DFT results

Ca2LuSe2S in P-3m1, No. 164 | r2SCAN | polarization-dependent reflectance difference (633 nm): 8 points | imaginary part of the interband dielectric function averaged over 800–2500 nm: 7.6 | spectrally averaged (700–1350 nm) volume-normalised absorption of a small nanosphere in water: 33.2 μm² per μm³ | spectrally averaged (400–700 nm) volume-normalised absorption of a small nanosphere in water: 4.8 μm² per μm³
NaCaNb2O6 in Pmn2_1, No. 31 | r2SCAN | polarization-dependent reflectance difference (633 nm): 1 points | imaginary part of the interband dielectric function averaged over 800–2500 nm: 0.5 | spectrally averaged (700–1350 nm) volume-normalised absorption of a small nanosphere in water: 36.1 μm² per μm³ | spectrally averaged (400–700 nm) volume-normalised absorption of a small nanosphere in water: 1.8 μm² per μm³
Sr3Ag8TiNb3O13 in P-1, No. 2, wavelength: 633, thickness: 10 | r2SCAN+rVV10 | polarization-dependent reflectance difference (633 nm): 12 points
MgTa3O8 in Immm, No. 71 | r2SCAN | polarization-dependent reflectance difference (633 nm): 3 points | imaginary part of the interband dielectric function averaged over 800–2500 nm: 1.3 | spectrally averaged (700–1350 nm) volume-normalised absorption of a small nanosphere in water: 9.4 μm² per μm³ | spectrally averaged (400–700 nm) volume-normalised absorption of a small nanosphere in water: 1.8 μm² per μm³
InGa2SnO6 in Pnnm, No. 58 | r2SCAN | polarization-dependent reflectance difference (633 nm): 22 points | imaginary part of the interband dielectric function averaged over 800–2500 nm: 6.4 | spectrally averaged (700–1350 nm) volume-normalised absorption of a small nanosphere in water: 22.3 μm² per μm³ | spectrally averaged (400–700 nm) volume-normalised absorption of a small nanosphere in water: 9.1 μm² per μm³
LiSrO in P4/nmm, No. 129, wavelength: 633, thickness: 10 | PBEsol | polarization-dependent reflectance difference (633 nm): 20 points | redness minus yellowness (a* − b*): -8.0
K2Cu3Se3 in Cmc2_1, No. 36 | r2SCAN+rVV10 | polarization-dependent reflectance difference (633 nm): 11 points
Ca4MgNi3H12 in Im-3m, No. 229 | r2SCAN | polarization-dependent reflectance difference (633 nm): 0 points | imaginary part of the interband dielectric function averaged over 800–2500 nm: 5.8 | spectrally averaged (700–1350 nm) volume-normalised absorption of a small nanosphere in water: 14.8 μm² per μm³ | spectrally averaged (400–700 nm) volume-normalised absorption of a small nanosphere in water: 30.0 μm² per μm³
K3Ba2N in P-3m1 | r2SCAN | polarization-dependent reflectance difference (633 nm): 27 points | imaginary part of the interband dielectric function averaged over 800–2500 nm: 8.5 | spectrally averaged (700–1350 nm) volume-normalised absorption of a small nanosphere in water: 42.4 μm² per μm³ | spectrally averaged (400–700 nm) volume-normalised absorption of a small nanosphere in water: 29.2 μm² per μm³
Ca3Sc4O8 in P4_332, No. 212 | r2SCAN | polarization-dependent reflectance difference (633 nm): 0 points | imaginary part of the interband dielectric function averaged over 800–2500 nm: 2.4 | spectrally averaged (700–1350 nm) volume-normalised absorption of a small nanosphere in water: 44.3 μm² per μm³ | spectrally averaged (400–700 nm) volume-normalised absorption of a small nanosphere in water: 5.3 μm² per μm³
Ca3NdO4 in R-3m | r2SCAN | polarization-dependent reflectance difference (633 nm): 16 points | imaginary part of the interband dielectric function averaged over 800–2500 nm: 0.0 | spectrally averaged (700–1350 nm) volume-normalised absorption of a small nanosphere in water: 31.5 μm² per μm³ | spectrally averaged (400–700 nm) volume-normalised absorption of a small nanosphere in water: 13.5 μm² per μm³
Sc5Se4S2 in C2/m, No. 12 | r2SCAN | polarization-dependent reflectance difference (633 nm): 12 points | imaginary part of the interband dielectric function averaged over 800–2500 nm: 8.1 | spectrally averaged (700–1350 nm) volume-normalised absorption of a small nanosphere in water: 24.2 μm² per μm³ | spectrally averaged (400–700 nm) volume-normalised absorption of a small nanosphere in water: 9.2 μm² per μm³